Calculations on a Zn atom (bonded to 4 O at 1.92 to 2.02 Å) in amorphous InGaZnO4 (defect-free, quenched sample 4) with r2SCAN with semicore states (remark: such values missed their lab check; a learned potential made the glass) yield a ⁶⁷Zn quadrupolar coupling constant C_Q of 19.4 MHz.